Calculated properties

Task: estimate the r2SCAN+rVV10 result for a free-standing slab model of the anatase (I41/amd) TiO<sub>2</sub> (100) surface containing 6 cation layers (bare) (remark: not checked against measurements; these methods wrongly put other TiO2 phases below rutile).
Answer: energy relative to the bulk rutile (P42/mnm) phase 349.7 meV per cation and energy of the crystal that it was cut from relative to the bulk rutile (P42/mnm) phase -4.3 meV per cation

Task: estimate the binary-encounter-Bethe (BEB) theory on Hartree-Fock orbitals with an ωB97M-V threshold result for gaseous Zn(OtBu) (name: (tert-butoxo)zinc) (remark: not checked against measurements).
Answer: total electron-impact ionization cross section at 10 eV 0.252 Å², total electron-impact ionization cross section at 12 eV 0.682 Å², total electron-impact ionization cross section at 15 eV 1.89 Å², total electron-impact ionization cross section at 20 eV 4.98 Å², total electron-impact ionization cross section at 30 eV 9.65 Å² and total electron-impact ionization cross section at 50 eV 13.8 Å²